HSE06 on r2SCAN geometries predicts that an O atom (bonded to 2 In, 1 Ga and 1 Zn; 3.97 Å from the defect) at interstitial H (charge -1; as H on metal; nearest metals Zn at 1.6 Å, In at 2.1 Å, Zn at 2.8 Å, In at 3.0 Å and Ga at 3.3 Å) in amorphous-phase InGaZnO4 (remark: such values missed their lab check; a learned potential made the glass; usually not the lowest form at this charge) has a nuclear quadrupole coupling constant C_Q of ¹⁷O of 3.46 MHz.